First-principles data

According to RPBE on r2SCAN geometries, vacancy-mediated migration of La in Ti2AlC (space group P63/mmc, No. 194) (replacing aluminum, with an aluminum-site vacancy as its partner) (remark: not checked against measurements; activation energies built on it missed their lab check) has a migration barrier (within the (001) plane) of 0.61 eV and a top of the highest hop in which the guest moves (above the lowest guest-vacancy pair) of 0.13 eV.
At the optB86b-vdW on r2SCAN geometries level, Zn migration by the interstitial mechanism in Nb2N (space group P-31m) (remark: not checked against measurements) shows a migration barrier (within the (001) plane) of 1.32 eV, a migration barrier (in all three dimensions) of 2.95 eV, a solution energy at the highest saddle (against bulk Zn) of 5.89 eV, an energy of the true interstitial above the lowest form, where it takes a host atom's site of 0.17 eV and a migration barrier as a true interstitial, never resting on a host atom's site of 1.15 eV.
At the RPBE level, diffusion of the pair of substitutional Si and a vacancy on Ta sites in bulk WC-type TaN (remark: not checked against measurements; not relaxed in its magnetic state) shows a migration barrier of 3.33 eV.
At the PBEsol on r2SCAN geometries level, Cu migration by the vacancy mechanism in Mo3Si (space group Pm-3n) (on Mo's site, paired with a vacancy of Mo) (remark: not checked against measurements; an upper bound; activation energies built on it missed their lab check) shows a migration barrier (in all three dimensions) of 2.29 eV and a top of the highest hop in which the guest moves (above the lowest guest-vacancy pair) of 0.97 eV.
At the RPBE level, diffusion of the pair of substitutional S and a vacancy on Ni sites along the (101) twin boundary in MnP-type NiSi (remark: not checked against measurements; a lower path may exist) shows a migration barrier (along [010]) of 1.77 eV, a migration barrier (along [-101]) of 1.85 eV, a migration barrier in the easiest direction minus the bulk's of -0.06 eV and a migration barrier in the easiest direction minus the bulk's, plus the segregation energy of -1.54 eV.
At the PBEsol on r2SCAN geometries level, vacancy-mediated migration of Ru in aluminum (Al) (space group Fm-3m, No. 225) (replacing aluminum, with an aluminum-site vacancy as its partner) (remark: not checked against measurements) shows a migration barrier (in all three dimensions) of 1.95 eV, a top of the highest hop in which the guest moves (above the lowest guest-vacancy pair) of 1.95 eV and a solute-vacancy binding energy (positive if they attract) of -0.04 eV.
At the PBEsol on r2SCAN geometries level, Fe migration by the vacancy mechanism in ScAl (space group Pm-3m) (on Sc's site, paired with a vacancy of Sc) (remark: not checked against measurements; activation energies built on it missed their lab check) shows a migration barrier (in all three dimensions) of 1.45 eV and a top of the highest hop in which the guest moves (above the lowest guest-vacancy pair) of 1.45 eV.
According to GGA-PBEsol, diffusion of the pair of substitutional Mo and a vacancy on Ti sites in bulk C54 TiSi2 (remark: not checked against measurements) has a migration barrier of 5.19 eV.
At the RPBE level, diffusion of the interstitial F along the (211) twin boundary in C11b WSi2 (remark: not checked against measurements; some host atoms leave their sites in the lowest form) shows a migration barrier (along [1-20]) of 1.11 eV, a migration barrier (along [21-5]) of 1.11 eV, a migration barrier in the easiest direction minus the bulk's of 0.84 eV and a migration barrier in the easiest direction minus the bulk's, plus the segregation energy of -2.18 eV.
At the optB86b-vdW on r2SCAN geometries level, vacancy-mediated migration of Re in niobium nitride (NbN) (space group P-6m2, No. 187) (replacing niobium, with a niobium-site vacancy as its partner) (remark: not checked against measurements; activation energies built on it missed their lab check) shows a migration barrier (along [001]) of 3.12 eV, a upper bound on the migration barrier (in all three dimensions) of 3.31 eV and a top of the highest hop in which the guest moves (above the lowest guest-vacancy pair) of 1.47 eV.
At the RPBE on r2SCAN geometries level, migration of the Au interstitial in zirconium diboride (ZrB2) (space group P6/mmm, No. 191) (remark: not checked against measurements; a lower path may be missing) shows a migration barrier (within the (001) plane) of 4.64 eV, a upper bound on the migration barrier (in all three dimensions) of 4.95 eV and a migration barrier as a true interstitial, never resting on a host atom's site of 0.38 eV.
At the r²SCAN level, diffusion of the pair of substitutional Ti and a vacancy on Si sites along the Σ11 (113)[1-10] symmetric tilt grain boundary in fluorite NiSi2 (remark: not checked against measurements) shows a migration barrier (along [1-10]) of 2.18 eV, a migration barrier (along [33-2]) of 3.27 eV, a migration barrier in the easiest direction minus the bulk's of 0.81 eV and a migration barrier in the easiest direction minus the bulk's, plus the segregation energy of -0.82 eV.